TASK predicts that a near-interfacial V_O center in the Al2O3 (amorphous)/β-Ga2O3(-201) stack (0.8 Å into the β-Ga2O3 from interface 2, at a site bonded to 3 Ga) (remark: one site in one model; shallow levels aren't counted; includes a wider rearrangement of the stack) has a stable charge with the Fermi level at the VBM of β-Ga2O3 of 2 e and a stable charge with the Fermi level at the CBM of β-Ga2O3 of 0.00 e.